Simulation summary

We ran r2SCAN+rVV10 on the etch step (*O)SiF3 + CF3(g) → *O• + SiF3(CF3)(g) (CF3• breaking the last Si-O back bond, from the Si side; once the site has reacted with 2 HF) on α-cristobalite SiO₂(101) with a surface fluorine density of 4.9 nm⁻² (lateral cell size: 1.63 nm²) and found that its Si-C distance at the transition state (a bond that the reaction forms) is 1.92 Å and its scissile Si–O bond length in the transition structure is 2.10 angstrom.